First-principles data

gallium zinc oxide (amorphous, 5 Ga per 1 Zn), Zn atom (bonded to 4 O; 3.32 Å from the defect) at an O vacancy holding two H (charge +2; as one H on metal and a hydroxyl; the missing O was bonded to 2 Ga and 1 Zn; nearest metals Ga at 1.8 Å, Ga at 2.1 Å, Zn at 2.5 Å, Ga at 2.9 Å and Ga at 3.1 Å) by LAK on r²SCAN geometries (remark: such values missed their lab check; a learned potential made the glass) -> nuclear quadrupole coupling constant C_Q of ⁶⁷Zn -24.9 MHz
cubic diamond (C), substitutional zirconium atom (Zr_C), net spin 0 μB at charge 0 and 1 μB at charge -1 by HSE06 -> transition level ε(-/0) measured from the VBM 4.86 eV, transition level ε(-/0) measured down from the CBM 0.44 eV
stibnite Sb2S3 [Pnma], interstitial Si by HSE06 (remark: a lower state may be missing; this method missed its lab check) -> transition level ε(2+/4+) measured from the VBM 0.84 eV, transition level ε(2+/4+) measured down from the CBM 1.00 eV, transition level ε(0/2+) measured from the VBM 1.47 eV, transition level ε(0/2+) measured down from the CBM 0.37 eV
sinoite (Si2N2O), phosphorus-phosphorus pair (P_Si–P_Si), charge -1, spin 1/2, about C1 symmetry, nucleus: O with 2 Si at 1.62 Å, 3.16 Å from the atom with the most spin by HSE06 (remark: this charge is never the stable one) -> spin-up minus spin-down p occupation in the atom's PAW sphere 0.015 electrons
a-SiO2 with 4.1 surface OH sites per nm², band of the bend of OH bonded to Si (the lower in wavenumber of 2 such; 2 modes per cell) at the reacting site before the step O-H* + O-HfBr3* → (O)2HfBr2* + HBr (earlier: HfBr4 binds at O-H and loses Br as HBr), 1.5 nm² cell by r²SCAN+rVV10 (remark: such values missed their lab check in r2SCAN+rVV10; one small patch, and a learned potential made the glass) -> harmonic band position averaged over modes with intensities as weights 869 cm⁻¹
SiF4 adsorbed on fluorinated bixbyite In2O3(111) with 3.4 bridging F per nm², coverage 0.56 per nm², intact by r²SCAN+rVV10 (remark: a bond of the surface opens) -> substrate deformation energy E_def,sub 2.07 eV, energy cost of distorting the adsorbate from its free geometry to its adsorbed geometry 3.78 eV, interaction energy of the strained adsorbate and surface in the distortion/interaction analysis -7.02 eV, nonlocal dispersion contribution to the adsorption energy -0.35 eV, ΔZPE of adsorption 0.03 eV, highest harmonic wavenumber of the adsorbate 880 cm⁻¹
indium zinc oxide (amorphous, 1 In per 1 Zn), In atom (bonded to 5 O and 1 H; to 5 O without the defect; 2.21 Å from the defect) at an O vacancy holding one H (charge +1; as H on metal; the missing O was bonded to 1 In and 2 Zn; nearest metals Zn at 1.7 Å, Zn at 1.9 Å, In at 2.2 Å, Zn at 3.3 Å and Zn at 3.5 Å) by r²SCAN (remark: not checked against measurements; a learned potential made the glass; without the cell's charged background, about 0.2 eV higher per unit of positive charge; with the core hole its sign may differ) -> initial-state In 1s core-level binding energy shift relative to the In average in the defect-free film 0.66 eV, In 1s binding energy shift without final-state effects, relative to the same atom in the absence of the defect 0.68 eV
cubic GaAs [#216], H interstitial at the Ga-core Lomer dislocation, Burgers vector 1/2⟨110⟩, line along ⟨110⟩, glide plane (001), core structure: 5/7 ring, one defect per 16.0 Å of line by r²SCAN (remark: not checked against measurements; the crystal between the cell's cores is strongly sheared) -> Fermi level above the bulk VBM at which the defect in the bulk changes between charge states +1 and -1 0.70 eV
OH-terminated bixbyite Y2O3(111) with a bridging OH density of 3.1 nm⁻², surface O atom (bonded to H and 3 Y; 0.6 Å below the adsorbate-free surface's top heavy atom) beside reacted acetic acid (split into C2H3O2 (on Y) and H (on O)), coverage 0.52 per nm² by r²SCAN on r²SCAN+rVV10 geometries (remark: other products may be lower) -> initial-state Bader charge of O (no core hole) -1.41 e, final-state partial charge on O from Bader analysis, including the charge of the core hole -0.85 e
beta-Si3N4 [P63/m], S on N's site, 2c (on the threefold axis) N site, charge -1, no free-carrier scattering, averaged over directions by HSE06 (partly with r²SCAN force constants) + T-matrix and Boltzmann transport (remark: the same calculation in r2SCAN missed its lab check on dopants that give free carriers; the defect's scattering is probably a little low; this method makes the pure crystal's conductivity far too high) -> κL at 300 K with 1 × 10¹⁷ defects/cm³ 204 W/(m K), phonon thermal conductivity at 300 K and a defect density of 1 × 10¹⁸ cm⁻³ 201 W/(m K), κL at 300 K with 1 × 10¹⁹ defects/cm³ 175 W/(m K), lattice thermal conductivity κL (300 K, 1e20 defects/cm³) 102 W/(m K), κ_lat(300 K) at a defect concentration of 1×10²¹ cm⁻³ 42.1 W/(m K)
InAs(110) clean surface, reaction AsH2C(CH3)3(g) → AsHC(CH3)3* + H* (dissociative adsorption; AsHC(CH3)3 goes to the In atom and H to the As atom) at two bonded surface atoms (bare In and bare As), 1.57 nm² cell by r²SCAN+rVV10 -> Bader charge of reacting In (TS) 0.77 e, Bader charge of reacting H (TS) -0.02 e
a free-standing (001) film of 6 cation layers cut from antipolar orthorhombic (Pbca) Hf0.5Zr0.5O2, indexed on a 10.0 × 5.2 × 5.1 Å cell, Hf and Zr in alternate planes, bare, doped with 2 La for Hf and 1 O vacancy per 53 Å² cell, dopants in the outermost cation layer by PBEsol on r²SCAN+rVV10 geometries (remark: not checked against measurements) -> E_sol (from h-La2O3, releasing m-HfO2) -0.863 eV per La, dopant-induced shift in the vacuum-level step ΔE_vac (dopant side minus far side) -1.31 eV